Simulation summary

| compound | symmetry | case | theory | result |
|---|---|---|---|---|
| Nb3W3PtAl | R3 | - | PW91 | ΔE$_f$ -0.15 eV/atom |
| W$_2$VGeSi$_5$ | Cm | - | DFT-PBE | computed bandgap energy 0.00 eV |
| FeCoB$_2$ | Pmn2$_1$ | - | revPBE | total magnetic moment per atom 0.29 μB per atom |
| BaCuRuAs$_2$ | I$\bar{4}$m2 | - | DFT-r2SCAN | atomic volume 21.4 Å^3/atom |
| WNbSi$_2$ | Immm | - | PET-OMat-S (machine-learned potential) | ΔE$_f$ -0.04 eV/atom |
| Mg$_3$NiP$_2$O$_9$ | C2/m | - | PBE+U | computed E$_{CBM}$ − E$_{VBM}$ over the mesh k-points only (may exceed the true E$_g$, taken as 0 if below 0.1 eV) 3.81 eV |
| PtSb | P63/mmc | on the lattice of NiSb | DFT-PBEsol | near-Fermi-level density of states (DOS, window half-width ≈ 0.2 eV) 0.303 states/eV per atom; average band velocity magnitude at E$_F$ 9.307 10⁵ m/s |
| Tl$_2$MgZnH$_6$ | Fm$\bar{3}$m | - | PET-OMat-S (machine-learned potential) | ΔE$_f$ 0.16 eV/atom |